Calculated properties

Q: What does r2SCAN meta-GGA give for a dilute Te solute in Zr2V2C3 (C2/m)?
A: The heat of solution of Te on C's site is 4.72 eV, the heat of solution of Te on C's site at saturation is 6.20 eV and the change of volume by one atom of Te on C's site is 18.7 Å³.

Task: estimate the r2SCAN meta-GGA result for tellurium dissolved at low concentration in C₂TaTi (R3̄m).
Answer: heat of solution of Te on C's site 6.21 eV, heat of solution of Te on C's site at saturation 6.79 eV and change of volume by one atom of Te on C's site 20.5 Å³

Q: What does r2SCAN meta-GGA give for a dilute Te solute in Zr2AlC MAX phase (P63/mmc)?
A: The heat of solution of Te on C's site is 2.58 eV, the heat of solution of Te on C's site at saturation is 4.39 eV and the change of volume by one atom of Te on C's site is 21.4 Å³.